Formula, Space group, System, Theory, Remark, Harmonic tungsten–nitrogen stretch constant for the 2 closest nitrogen atoms [eV/Å²], W–N bond-stretching force constant k (3rd closest N atom) [eV/Å²], k_stretch(W–N) for the 4th nearest N [eV/Å²]
wurtzite AlN, P63mc, "W on Al's site, charge +2, 1 unpaired electron", DFT-r2SCAN, the force constants are rough, 16.8, 18.1, 14.9